First-principles data

When the (10-110) surface of TeSe2 [R-3m] (ending in Se over Te, from the bulk band edges) is calculated with r2SCAN+rVV10, the valence band maximum below the vacuum level is 5.34 eV.

We ran HSE on the (001) Ge₈Se₇S surface [P1̄, no. 2] (4 Ge termination above 4 Se, from the bulk band edges) and found that its valence band maximum below the vacuum level is 5.00 eV.

When the (21̄1̄3) BiMg₂MnO₆ surface [R3, no. 146] (Mg termination above O, from the bulk band edges) is calculated with r²SCAN, the valence band maximum below the vacuum level is 5.78 eV.

We ran r²SCAN on the (101) surface of Ti2Pt2AlSb [I-42d] (ending in Pt over TiSb, from the bulk band edges) and found that its valence band maximum below the vacuum level is 4.65 eV.

When the (100) Ba₄Zr₃TiO₁₂ surface [P4/mmm, no. 123] (Zr₃TiO₈ termination above Ba₄O₄, from the bulk band edges) is calculated with r²SCAN, the valence band maximum below the vacuum level is 6.04 eV.

We ran r2SCAN+U on the (101̄4) CrMoF₆ surface [R3̄, no. 148] (F termination above F and CrMoF₂, from the bulk band edges) and found that its valence band maximum below the vacuum level is 7.21 eV.

We ran r²SCAN on the (001) farringtonite Mg₃(PO₄)₂ surface (a half-occupied layer of Mg termination above O, from the bulk band edges) and found that its valence band maximum below the vacuum level is 6.93 eV.

We ran r²SCAN on the (010) Sn₂IF₃ surface [Cmcm, no. 63] (a half-occupied layer of I termination above 2 Sn, from the bulk band edges) and found that its valence band maximum below the vacuum level is 6.05 eV.